Computed values

Crystal	Symmetry	Case	Theory	Remark	Result
NbSe<sub>2</sub>Br<sub>2</sub>	C2/m	-	LDA	-	direction-averaged hole mass m<sub>h</sub> (harmonic mean) 1.644 m0
AuCNS	C2/c	-	r2SCAN	doubtful	direction-averaged hole mass m<sub>h</sub> (harmonic mean) 1.862 m0
ordered Al<sub>0.75</sub>Ga<sub>0.25</sub>Te<sub>0.25</sub>Se<sub>0.25</sub>S<sub>0.5</sub>	Cm	-	rev-vdW-DF2	doubtful	direction-averaged hole mass m<sub>h</sub> (harmonic mean) 0.292 m0
Pb2HgS3	C2/m	-	HSE06	doubtful	direction-averaged hole mass m<sub>h</sub> (harmonic mean) 0.402 m0
K<sub>4</sub>Mg<sub>4</sub>As<sub>2</sub>BiSb	I4mm	-	r2SCAN+SOC	doubtful	direction-averaged hole mass m<sub>h</sub> (harmonic mean) 0.496 m0
Mg<sub>2</sub>AgGaSeS<sub>3</sub>	Cm	-	PBEsol	doubtful	direction-averaged hole mass m<sub>h</sub> (harmonic mean) 0.635 m0
Ba2CaAg2S4	C2/m	-	r2SCAN	-	direction-averaged hole mass m<sub>h</sub> (harmonic mean) 0.656 m0
CaPS3	R-3	-	r2SCAN+D3(BJ)	-	direction-averaged hole mass m<sub>h</sub> (harmonic mean) 1.469 m0
CaZnPH	P6<sub>3</sub>mc	-	PBEsol	-	direction-averaged hole mass m<sub>h</sub> (harmonic mean) 0.391 m0; G<sub>VRH</sub> 50.20 GPa; VRH-averaged elastic modulus E 120.2 GPa; elastic tensor component C<sub>11</sub> 144.4 GPa; elastic tensor component C<sub>12</sub> 38.68 GPa
RbTlI<sub>2</sub>	R-3m	-	TPSS	doubtful	direction-averaged hole mass m<sub>h</sub> (harmonic mean) 1.715 m0
Hf4S7Se	Cm	sheet, 2 layers	rVV10	-	direction-averaged hole mass m<sub>h</sub> (harmonic mean) 0.248 m0
KAlSeS	C2	-	PBEsol+D3(BJ)	-	direction-averaged hole mass m<sub>h</sub> (harmonic mean) 0.953 m0; enthalpy of mixing ΔH<sub>mix</sub> from the C2/c end members KAlS<sub>2</sub> and KAlSe<sub>2</sub> 3.746 meV atom⁻¹